| crystal | symmetry | system | functional | result |
|---|---|---|---|---|
| CsLaMnTe3 | Cmcm | - | r2SCAN+rVV10 shifted to the HSE06 gap | a-axis refractive index at 589 nm 2.75; b-axis refractive index at 589 nm 2.49; index of refraction along c at a wavelength of 589 nm 2.81 |
| monoclinic La2(SeO4)3 | C2/c, no. 15 | - | r²SCAN | average QTAIM atomic volume of La 18.1 Å3; average QTAIM atomic volume of Se 8.4 Å3; average QTAIM atomic volume of O 16.7 Å3 |
| hexagonal Zr3CoAl3Sn2 | P-62m, no. 189 | 119Sn nuclear gamma resonance (NGR) spectrum | r²SCAN | Sn isomer shift relative to CaSnO3 or SnO2 1.61 mm/s; quadrupole splitting (QS) at the Sn site 0.64 mm/s; principal EFG component Vzz at the Sn site -7.73 ×10²¹ V/m²; EFG asymmetry parameter η at the Sn site 0.00 |
| triclinic Zr6RhN | P-1, no. 2 | - | r²SCAN | ⟨q_Bader⟩(Zr) 0.73 e; ⟨q_Bader⟩(Rh) -2.44 e; ⟨q_Bader⟩(N) -1.94 e |
| tetragonal Fr2EuF4 | I4/mmm, no. 139 | - | r²SCAN | D(EF) 0.40 per eV per atom |
| monoclinic Ba2Cu2PtO6 | Cm, no. 8 | - | r2SCAN+U | n(Ba 5p) per atom summed over filled states 5.9; Ba 5p-band center vs. VBM (occupied states) -11.66 eV; n(Cu 3d) per atom summed over filled states 9.3; Cu 3d-band center vs. VBM (occupied states) -3.89 eV; n(Pt 5d) per atom summed over filled states 7.5; Pt 5d-band center vs. VBM (occupied states) -3.86 eV |
| tetragonal YCo9Zn2 | P4/mbm, no. 127 | - | r²SCAN | net magnetization 1.12 T; DOS spin polarization at EF -51 % |
| tetragonal Y2RhIr3Si4 | P-4m2, no. 115 | - | r²SCAN | bulk resistivity times mean free path along the axis where the product is largest 21.2 ×10⁻¹⁶ Ω m² |
| La6RhIr | P-31c | - | r²SCAN | n(La 5d) per atom summed over filled states 2.1; mean energy of the filled lanthanum 5d states measured from the Fermi level -1.60 eV; n(La 4f) per atom summed over filled states 0.1; mean energy of the filled lanthanum 4f states measured from the Fermi level -1.96 eV; n(Rh 4d) per atom summed over filled states 8.3; mean energy of the filled rhodium 4d states measured from the Fermi level -2.99 eV |
| triclinic C16H22Ce2O14P4 | P-1, no. 2 | - | r2SCAN+rVV10 | total magnetic moment per atom 0.02 μB per atom |
| tetragonal As2O3 | P4_2/n, no. 86 | - | r2SCAN+rVV10 | electron band mass 1.10 m₀ |
| monoclinic CeS3 | P2_1/m, no. 11 | - | HSE | calculated minimum direct energy gap 1.76 eV; calculated Eg (with SOC) 1.61 eV |